ferroelectric Pca2_1 Hf0.5Zr0.5O2(001) film sandwiched between Ti-terminated TiN(111) electrodes under short-circuit conditions, 8 cation planes thick, ordered alloy, rock-salt TiN strained to fit the film, abrupt single-domain model, polarization counted from cubic fluorite, with Sc in place of all the outermost cations and 1/2 O removed for each outermost cation at its top interface by RPBE on r²SCAN+rVV10 geometries (remark: not checked against measurements; electrons in the film probably pin an interface's barrier) → difference between the polarities in the two interfaces' mean electron barrier (polarized up minus down) -0.54 eV
MFM capacitor at 0 V (ferroelectric: Pca21 Hf0.5Zr0.5O2 (111), both electrodes: Ir (111)), 6 cation planes thick, ordered alloy, fcc Ir strained to fit the film, abrupt single-domain model, polarization counted from cubic fluorite, with 1/2 O added for each outermost cation at its top interface by r²SCAN+rVV10 (remark: not checked against measurements) → difference between the polarities in the two interfaces' mean electron barrier (polarized up minus down) -0.19 eV, energy difference between the polarities (polarized up minus down) -0.62 J/m², voltage on the top electrode that makes both polarities equally stable (to first order) 0.99 V